gas-phase dissociative ionization e⁻ + SiCl(OMe) → Si(OMe)⁺ + Cl + 2 e⁻ | PBE0-D3(BJ)//ωB97X-D3(BJ) (remark: not checked against measurements) | Eth (thermochemical, 0 K): 10.95 eV
alpha-gallium(III) nitride, cobalt interstitial (Co_i), charge +2, spin 3/2, about C3v symmetry, nucleus: N with 4 Ga at 2.00 to 2.09 Å and 1 Co at 2.04 Å, 2.04 Å from the atom with the most spin, mean of 3 alike | DFT-HSE06 (remark: the sign means little, as η is near 1) | quadrupolar coupling constant CQ for nitrogen-14: -0.50 MHz | quadrupole asymmetry parameter: 0.90
Na adatom on free-standing 1H-WS2 monolayer with a WS_3 vacancy cut from the upper face, one W removed with three of its S neighbours | r²SCAN+rVV10 (remark: not checked against measurements) | Ea for penetration of the sheet from above, from the landing site: 1.70 eV | crossing barrier from the lower face to the upper face, with the landed adatom as initial state: 1.71 eV
clean (110) surface of tungsten, C atom (bonded to H, N and C, and to W of the surface; one of 2 alike) of intact adsorbed pyrrole, surface coverage 0.88 nm⁻² | r²SCAN ΔSCF on r²SCAN+rVV10 geometries (remark: not checked against measurements) | core-level C 1s binding-energy shift (relative to C bonded to H, N and C in gaseous pyrrole, after adding the adsorbate-free surface's work function): -1.07 eV | initial-state part of the C 1s shift (relative to C bonded to H, N and C in gaseous pyrrole, after adding the adsorbate-free surface's work function): 1.97 eV | final-state (screening) part of the C 1s shift (relative to C bonded to H, N and C in gaseous pyrrole, after adding the adsorbate-free surface's work function): -3.04 eV
an isolated pair of neutral Ga and As atoms, lowest electronic state found, classical scattering by the repulsive part of the potential, Ga striking As at rest, by laboratory energy | scalar-relativistic r²SCAN (remark: not checked against measurements) | elastic stopping cross section at 193 eV: 354 eV Å² | elastic stopping cross section at 579 eV: 677 eV Å² | elastic stopping cross section at 1931 eV: 1280 eV Å² | elastic stopping cross section at 5792 eV: 1960 eV Å²
α-quartz SiO2 in P3221, As on Si's site next to a vacancy of Si, charge 0, spin 1/2, about C1 symmetry, nucleus: O with 1 O at 1.33 Å and 1 Si at 1.69 Å, part of the defect, 1.33 Å from the atom with the most spin | PBEsol on HSE06 geometries | Fermi contact hyperfine coupling a_iso of ¹⁷O: -10.9 MHz | anisotropic ¹⁷O hyperfine coupling constant b (A∥ = a + 2b): -52.8 MHz | ¹⁷O nuclear quadrupole coupling e²Qq/h: -11.8 MHz | spin-up minus spin-down electron count in the atom's Voronoi cell: 0.299 electrons
chlorine substituting for oxygen in amorphous indium gallium zinc oxide (In:Ga:Zn = 10:1:1), mean across sites | DFT-r2SCAN (remark: a learned potential made the glass; not checked against measurements; the sites that gave a value needn't be typical) | energy change on filling the oxygen vacancy from ½Cl2 (charge 0 before and +1 after, Fermi level at the conduction band edge, negative if favourable): -2.17 eV | energy change on filling the oxygen vacancy from ½Cl2 (charge +2 before and +1 after, Fermi level at the conduction band edge, negative if favourable): -1.49 eV
distorted, bare (100) slab of cubic TaN, surface Ta atom (bonded to 5 N, and to F of the adsorbate; 0.5 Å below the adsorbate-free surface's top heavy atom; one of 2 alike) beside reacted NF3 (split into N (on Ta) and 3 × F (on Ta)), surface coverage 0.65 nm⁻² | r²SCAN on r²SCAN+rVV10 geometries (remark: the thin slab distorts; the surface is metastable, as it has a lower form; other products may be lower) | Bader effective charge of tantalum in the ground state: 2.29 e | Bader charge of Ta with the core hole (hole charge included): 1.79 e
amorphous oxide with a metal composition of In:Ga:Zn = 5:1:6, O atom (bonded to 1 Ga and 3 Zn; 2.72 Å from the defect) at an O vacancy (charge 0; the missing O was bonded to 2 In and 1 Ga; nearest metals Ga at 1.5 Å, In at 1.8 Å, Zn at 3.2 Å, In at 3.3 Å and Zn at 3.4 Å) | DFT-r2SCAN (remark: such values missed their lab check; a learned potential made the glass; includes a lasting rearrangement of the glass) | nuclear quadrupole coupling constant C_Q of ¹⁷O: 4.09 MHz | η (EFG): 0.45
amorphous Ga-Zn oxide (Ga:Zn = 1:1), Ga atom (neighbours O at 1.82, 1.92 and 1.92 Å; nearest metal Zn at 3.06 Å; 1.77 Å from the defect) with the most spin in its sphere at an O vacancy (charge +1; the missing O was bonded to 2 Ga and 1 Zn; nearest metals Ga at 1.8 Å, Zn at 2.2 Å, Ga at 2.9 Å, Zn at 2.9 Å and Ga at 3.2 Å) | HSE06 on r²SCAN geometries (remark: not checked against measurements; a learned potential made the glass; this method's Ga and In couplings were 30 to 70% too small in two measured radicals; the isotropic part lacks core polarization; this form is never the stable one in HSE06) | isotropic hyperfine parameter for ⁶⁹Ga: 2754 MHz | principal ⁶⁹Ga hyperfine coupling constant of smallest magnitude: 2675 MHz | intermediate-magnitude principal value of the ⁶⁹Ga hyperfine tensor: 2675 MHz | ⁶⁹Ga HFC tensor principal value of greatest magnitude: 2912 MHz
gas-phase dissociative electron attachment e⁻ + Ni(CNMe) → Ni + CNMe⁻ (as loosely held pieces), CNMe: methyl isocyanide | B2GP-PLYP-D3(BJ)//ωB97X-D3(BJ) (remark: not checked against measurements; the double hybrid and the other functionals disagree) | Eth (thermochemical, 0 K): 2.78 eV
3C-SiC (F-43m) with N on 3.7% of the C sites (1.8×10²¹ cm⁻³), periodic array of neutral dopants, at the undoped r2SCAN lattice, no spin-orbit coupling | DFT-r2SCAN (remark: not checked against measurements) | calculated host bandgap before doping: 1.720 eV
the reaction Al(CH3)2Cl2* → Al(CH3)2Cl* + Cl* on Al-terminated Al3Ta(110) | r²SCAN+rVV10//rev-vdW-DF2 (remark: the same calculation in rev-vdW-DF2 missed its lab check; an earlier saddle may be higher) | activation energy from the adsorbed reactant: 0.64 eV
HfPtGa in P-62c, r2SCAN structure | r²SCAN + Boltzmann transport with a constant mean free path (remark: this method missed its lab check; a component's sign depends on the scattering that is assumed; so anisotropic that a polycrystal's value can lie far from the mean) | low-field Hall coefficient R0 for H ∥ a at T = 295 K: -3.69 ×10⁻¹⁰ m³/C | low-field ordinary Hall coefficient RH at 295 K for B ∥ c: -10.5 ×10⁻¹⁰ m³/C | orientation-averaged normal Hall coefficient at 295 K (low field, negative for n-type conduction): -5.96 ×10⁻¹⁰ m³/C
indium gallium oxide (amorphous, 3 In per 1 Ga), O atom (bonded to 4 In; 2.37 Å from the defect) at an O vacancy holding two H (charge +2; as one H on metal and a hydroxyl; the missing O was bonded to 2 In and 2 Ga; nearest metals Ga at 2.0 Å, In at 2.2 Å, Ga at 2.2 Å, In at 2.7 Å and Ga at 3.4 Å) | DFT-r2SCAN (remark: not checked against measurements; a learned potential made the glass; without the cell's charged background, about 0.2 eV higher per unit of positive charge; with the core hole its sign may differ) | initial-state O 1s core-level binding energy shift relative to the O average in the defect-free film: 0.09 eV | change in the atom's initial-state O 1s binding energy on introducing the defect: 0.15 eV
ferroelectric lithium metatantalate, hydrogen interstitial (H_i) | DFT-HSE06 (remark: a lower state may be missing) | max. stable charge state q: 1 e | lowest stable charge state: -1 e
gas-phase dissociation ZrMeF⁻ → ZrF⁻ + CH3 | ωB97M-V//ωB97X-D3(BJ) (remark: not checked against measurements) | energy of dissociation at 0 K: 3.00 eV
Si replacing Hf in the TiN(001) / a-HfO2 / TiN(001) stack with 5.2 O atoms per nm² in excess, 3.1 Å from the electrode's outer plane at interface 1, in the amorphous HfO2, at a site bonded to 1 N + 7 O, 8.6×10¹³ per cm² | DFT-PBEsol (remark: one site in one model; the defect moves or rebonds away from this site; not checked against measurements) | defect formation energy at the electrode's Fermi energy, with chemical potentials taken from Si and hcp Hf: 2.93 eV
pristine TiN(100), reaction [C4H9S]* + TiCl4 → Cl* + [C4H9S]TiCl3* at a full inhibitor layer of butanethiol (bound by BuSH → C4H9S* + ½ H2; 5.6 per nm²), 1.78 nm² surface unit cell | optB88-vdW//r²SCAN+rVV10 (remark: not checked against measurements; a higher saddle may lie on the way; from a constrained structure, not a true saddle; the reference layer relaxed to a lower form; the top may be a constrained point on the way into the layer) | TS energy relative to separated reactants: 2.30 eV
GaMe3 adsorbed on Ge(100)-(2×1), with one Cl on each dimer atom, coverage 0.78 per nm², intact | r²SCAN+rVV10 (remark: at best metastable, as a reacted form is lower in r2SCAN+rVV10) | net Bader charge of the adsorbate: 0.00 e | vacuum level shift upon adsorption: 0.08 eV
monoclinic ZrO2 in P21/c, Si on Zr's site next to interstitial O, charge 0, atom: O with 1 O at 1.46 Å, 1 Si at 1.75 Å and 1 Zr at 2.44 Å, part of the defect | PBEsol ΔSCF on r²SCAN geometries (remark: such values missed their lab check) | O 1s XPS chemical shift vs. the mean of all oxygen sites in the defect-free crystal: 2.06 eV
rutile titania, hydrogen–hydrogen complex (H_i–H_i), charge +1, spin 1/2, about C1 symmetry, nucleus: H with 1 O at 0.98 Å, part of the defect, 6.18 Å from the atom with the most spin | DFT-HSE06 (remark: this charge is never the stable one) | ¹H HFC Axx (principal value of smallest magnitude): -0.18 MHz | ¹H hyperfine parameter A2 (principal values ordered by magnitude): -0.40 MHz | ¹H principal hyperfine coupling constant (largest in magnitude): 0.59 MHz
bare Cu(111), reaction [C2H3O2]* + AlMe2(OiPr) → Me* + [C2H3O2]AlMe(OiPr)* (AlMe2(OiPr) = isopropoxodimethylaluminium) at a full inhibitor layer of acetic acid (bound by AcOH → C2H3O2* + ½ H2; 6.7 per nm²), 1.48 nm² cell, gas at 10 Pa | transition-state theory on optB88-vdW//r²SCAN+rVV10 (remark: not checked against measurements; a chelated product may be lower; from a constrained structure, not a true saddle; with estimated vibrations) | log10(k_rev/s⁻¹) at 250 °C: -5.6
gas-phase reaction of MoCl4 with N2H4 giving the oxidative-addition product Mo(NH2)2Cl4 | r²SCAN-D4//ωB97X-D3(BJ) (remark: the same calculation in ωB97M-V missed its lab check on activation energies; DFT didn't confirm the whole path; spin-contaminated) | H(TS) − ΣH(isolated starting reactants) at 298 K for step 1 of 2 on the singlet path: -29.6 kJ mol⁻¹
the aqueous equilibrium [PtCl4(H2O)2] + Cl⁻ ⇌ [PtCl5(H2O)]⁻ + H2O | PBE0-D3(BJ)/SMD//B3LYP-D4 with no outer waters (remark: the same calculation in ωB97M-V/SMD missed its lab check; the method's mean absolute error on like measurements is 8.8 log units) | common logarithm of the equilibrium binding constant at 25 °C: 13.6
bare Ru(0001), reaction Ru(cymene)(chd) → Ru(cymene)* + chd* (Ru(cymene)(chd) = (1,3-cyclohexadiene)(p-cymene)ruthenium) at a full inhibitor layer of acetic acid (bound by AcOH → C2H3O2* + ½ H2; 7.6 per nm²), less one molecule per cell,, 1.57 nm² cell, gas at 10 Pa | transition-state theory on r²SCAN+rVV10 (remark: not checked against measurements; a surface atom is drawn up, over an unknown barrier; from a constrained structure, not a true saddle; its electronic state is in doubt; with estimated vibrations) | log10(ν / s⁻¹) of the reaction out of the adsorbed state at 250 °C: 12.3 | log10 of the first-order rate constant for reaction of the adsorbed species, in s⁻¹, at 250 °C: -55.7
single CuInP2S6-type layer of CuInP2S6, at +1% biaxial strain, in a form with the mobile ion in the middle plane, moved towards the other metal, on the polar form's lattice | DFT-PBEsol (remark: not checked against measurements) | energy difference from the polar phase: 205.76 meV per 10-atom cell
gaseous Al(PEt3)Cl3, from the crystal with space group P21/c, 4 formula units per primitive cell, hypothetical packing copied from the Ga analogue | rev-vdW-DF2 | dipole moment μ: 7.80 D | ⟨Al–Cl⟩: 2.134 Å | ⟨Al–P⟩: 2.421 Å
Y substituting for Zr paired with an O vacancy at the 180° domain wall on (010) in polar orthorhombic (Pca2₁) ZrO2, with tetragonal displacements inverted across the wall and no slip of the polar layers, giving local Pbca order, defect associate of charge +1 occupying (0, 0, 0) and (-0.25, -0.25, 0.25) in reduced coordinates of the nonpolar parent, 3-fold coordinated oxygen site, 54 Å² of wall per associate | r²SCAN on r²SCAN+rVV10 geometries (remark: not checked against measurements; uncorrected for its images' field, which can attract the wall; the defect changes its form as the wall passes) | unsigned energy difference of the defect between the two domains: 0.000 eV
interlayer of carbon (3.3 atoms/nm²) sandwiched between the Al-terminated and Al2-terminated (110) surfaces of θ-phase CuAl2, from bottom to top, no twist between close-packed directions | DFT-r2SCAN (remark: this method missed its lab check; an idealized interface) | work of separation W_sep at the weakest plane: 2.21 J m⁻²
rutile TiO2 with 1 Ti replaced by Ga and 1 by Ta in a supercell of 8 formula units, lowest-energy configuration found, relaxed to zero stress, space group Cm, parent rutile axes with a ≤ b | DFT (LDA) (remark: not checked against measurements; the cell is polar, so this may be a frozen ferroelectric's response; undoped rutile TiO2 comes out much too soft; includes local shifts around the defects) | ionic polarization P_ion (nominal charges): 5.9 μC/cm²
Si(110) slab with H atoms on the remaining surface sites, band of the P-H stretch of PH2 bonded to Si (2 modes per cell) at the reacting site after the step PH3(g) → PH2* + H* (at two bonded surface atoms (bare Si and bare Si)), 1.3 nm² supercell | r²SCAN+rVV10 (remark: the product may have lower forms) | harmonic vibrational frequency of the band's lowest mode: 2381 cm⁻¹ | highest harmonic normal-mode frequency within the band: 2403 cm⁻¹